DFT results

Sr₂Pd₄As₃Pb [P4̄m2], -2.25% biaxial strain in (110), no Poisson relaxation by r2SCAN meta-GGA (remark: doubtful) -> strain energy Es 14.55 meV atom⁻¹
LiLuCl₄ [I4₁/a], (100)-plane biaxial strain: -1.2% by r2SCAN meta-GGA -> strain energy Es 2.247 meV atom⁻¹, avg. in-plane stress (+ = tension) -0.793 GPa
Cu3Au-type Ni₃In, under +3.6% shear between [110] and [001] by HISS (remark: doubtful) -> strain energy Es -198.9 meV atom⁻¹, shearing stress 3.352 GPa
TiMo₃ [Fm3̄m], (111)-plane biaxial strain: +1% by MACE-MPA-0 (machine-learned potential) -> strain energy Es 2.580 meV atom⁻¹, avg. in-plane stress (+ = tension) 2.624 GPa
PdCu₂Te₆ [P3̄1m], (0001)-plane biaxial strain: +0.5% by MACE-MPA-0 (machine-learned potential) -> strain energy Es 0.336 meV atom⁻¹, avg. in-plane stress (+ = tension) 0.444 GPa
In₆N₅As [P31m], [112̄0] axis strained uniaxially by -2.4% by PET-OMAD-S (machine-learned potential) -> strain energy Es 3.939 meV atom⁻¹, applied uniaxial stress (σ > 0 for tension) -2.957 GPa
V₅Pd [P4/mmm], +1.6% biaxial strain in (001), no Poisson relaxation by CHGNet 0.3.0 (machine-learned potential) -> strain energy Es 7.866 meV atom⁻¹, avg. in-plane stress (+ = tension) 5.405 GPa
FeIr₄In₃ [P4/mmm], (001)-plane biaxial strain: -1.2% by MACE-MPA-0 (machine-learned potential) -> strain energy Es 1.056 meV atom⁻¹, avg. in-plane stress (+ = tension) -0.956 GPa
beta-quartz SiO₂, +1.6% uniaxial deformation along [0001], cell otherwise fixed by DFT (PBEsol) -> strain energy Es 2.136 meV atom⁻¹, applied uniaxial stress (σ > 0 for tension) 3.099 GPa
Ba3NiO4 [R-3c], +1% biaxial strain in the (0001) plane by PET-OMat-S (machine-learned potential) -> strain energy Es 1.594 meV atom⁻¹, avg. in-plane stress (+ = tension) 1.309 GPa
Co8NiAg [P3m1], +2% biaxial strain in the (11-20) plane by EAM (force field) -> strain energy Es 7.312 meV atom⁻¹, avg. in-plane stress (+ = tension) 5.002 GPa
Cr2Co3Sn2 [R3m], +2% biaxial strain in the (0001) plane, other dimensions held by CHGNet 0.3.0 (machine-learned potential) -> strain energy Es 8.666 meV atom⁻¹, avg. in-plane stress (+ = tension) 4.331 GPa
chalcopyrite ZnSiP₂ [I4̄2d], (110)-plane biaxial strain: -1.6% by PET-OMat-S (machine-learned potential) -> strain energy Es 5.684 meV atom⁻¹, avg. in-plane stress (+ = tension) -3.018 GPa
Te2Se [R3m], -1.2% biaxial strain in the (0001) plane by r2SCAN+D3(BJ) -> strain energy Es 2.320 meV atom⁻¹, avg. in-plane stress (+ = tension) -0.997 GPa
Ta₄Pt₅Pd [P4/mmm], [100] axis strained uniaxially by +3% by DFT (PBEsol) (remark: doubtful) -> strain energy Es 12.67 meV atom⁻¹
laitakarite (Bi₄Se₃) [R3̄m], [0001] axis strained uniaxially by -2.4% by rVV10 -> strain energy Es 1.715 meV atom⁻¹, applied uniaxial stress (σ > 0 for tension) -0.734 GPa
Mn₂FeAs [F4̄3m], [111] axis strained uniaxially by -1% by SevenNet-0 (machine-learned potential) -> strain energy Es 0.493 meV atom⁻¹, applied uniaxial stress (σ > 0 for tension) -1.385 GPa
Pd₄Cu₃Sn₂ [C2/m], (100)-plane biaxial strain: +2% by HISS (remark: doubtful) -> strain energy Es 8.747 meV atom⁻¹
ordered Ta₀.₁Nb₀.₉ [P4/mmm], (001)-plane biaxial strain: +1% by DFT (PBEsol) (remark: doubtful) -> strain energy Es 2.117 meV atom⁻¹
Ta₄Nb₇ [P1̄], (001)-plane biaxial strain: -1.5% by PET-MAD-S 1.6 (machine-learned potential) -> strain energy Es 2.593 meV atom⁻¹, avg. in-plane stress (+ = tension) -1.530 GPa
B31 NiSi, under +2.25% shear between [001] and [010] by MACE-MPA-0 (machine-learned potential) -> strain energy Es 2.039 meV atom⁻¹, shearing stress 2.397 GPa
ordered Hf₀.₅Ti₀.₅Ag₅ [I4/mmm], [001] axis strained uniaxially by +0.5% by MACE-MPA-0 (machine-learned potential) -> strain energy Es 0.049 meV atom⁻¹, applied uniaxial stress (σ > 0 for tension) 0.163 GPa
MgLa₂ZrO₆ [R3̄], (0001)-plane biaxial strain: +1% by MACE-MPA-0 (machine-learned potential) -> strain energy Es 2.712 meV atom⁻¹, avg. in-plane stress (+ = tension) 3.183 GPa
Y₃Rh₂ZnAu₂ [Ama2], under +4.5% shear between [100] and [001] by PET-MAD-S 1.6 (machine-learned potential) -> strain energy Es 5.564 meV atom⁻¹, shearing stress 1.919 GPa
Ir3CuAl6 [P3m1], +2% biaxial strain in the (0001) plane by MACE-MPA-0 (machine-learned potential) -> strain energy Es 11.77 meV atom⁻¹, avg. in-plane stress (+ = tension) 5.863 GPa
Hf₃Zr₃PtSb₂ [P6̄2m], (0001)-plane biaxial strain: +1% by PET-OMat-S (machine-learned potential) -> strain energy Es 1.455 meV atom⁻¹, avg. in-plane stress (+ = tension) 1.164 GPa
GdYP₂ [R3̄m], (0001)-plane biaxial strain: -1.2% by PET-OMat-S (machine-learned potential) -> strain energy Es 2.957 meV atom⁻¹, avg. in-plane stress (+ = tension) -1.712 GPa
Mn5Si3 [P63/mcm], +1% biaxial strain in the (0001) plane by r2SCAN meta-GGA -> strain energy Es 3.366 meV atom⁻¹, avg. in-plane stress (+ = tension) 5.294 GPa
Bi₂O₂Te [I4/mmm], +1% uniaxial deformation along [110], cell otherwise fixed by r2SCAN meta-GGA -> strain energy Es 0.874 meV atom⁻¹, applied uniaxial stress (σ > 0 for tension) 1.607 GPa
Mg2Fe2Ge2N [C2/m], +0.5% biaxial strain in the (010) plane by PET-MAD-S 1.6 (machine-learned potential) -> strain energy Es 0.249 meV atom⁻¹, avg. in-plane stress (+ = tension) 0.594 GPa
Al7PSb6 [I-4m2], +0.5% uniaxial strain along [100] by DFT (PBEsol) -> strain energy Es 0.169 meV atom⁻¹, applied uniaxial stress (σ > 0 for tension) 0.401 GPa
Hf₅Al₂N₃ [R3̄m], +1% uniaxial deformation along [112̄0], cell otherwise fixed by PET-MAD-S 1.6 (machine-learned potential) -> strain energy Es 1.357 meV atom⁻¹, applied uniaxial stress (σ > 0 for tension) 2.938 GPa